DFT results

TaSiC₂ [No. 156]
functional: PBEsol
bulk modulus B_0: 214 GPa

WAg [No. 65]
functional: EAM (force field)
remark: doubtful: the cell is unstable against strain in DFT
bulk modulus B_0: 207 GPa